Computed values

r2SCAN meta-GGA predicts that Y4Ni2Zn3 (P2/m, no. 10) has a ⟨σ_abs⟩/V over the 700–1350 nm band for a small sphere in H₂O of 6.2 μm² per μm³ and a ⟨σ_abs⟩/V over the 400–700 nm band for a small sphere in H₂O of 20.8 μm² per μm³.